How well do first-principles methods describe double perovskite ScPb2SbO6?

Lattice constant a
- calculated, DFT-PBEsol: 8.091 Å
- calculated, DFT-PBE: 8.185 Å
- lab: 8.105 Å (double perovskite)